Simulation summary

## a-InGaZnO4 model prepared by cooling at 270 K/ps, Ga atom (bonded to 5 O; to 4 O without the defect; 3.24 Å from the defect) at interstitial H (charge -1; as a hydroxyl; nearest metals Zn at 2.3 Å, In at 2.5 Å, In at 2.6 Å, In at 2.7 Å and In at 2.9 Å)
DFT (r2SCAN) results
remark: not checked against measurements; a learned potential made the glass; metals trap two of the electrons, and in HSE06 such forms are almost never as stable as charge +1; without the cell's charged background, about 0.2 eV higher per unit of positive charge; with the core hole its sign may differ
initial-state Ga 1s binding-energy shift (relative to its element's mean in the defect-free film): 0.50 eV
initial-state Ga 1s binding-energy shift (relative to the same atom without the defect): -0.10 eV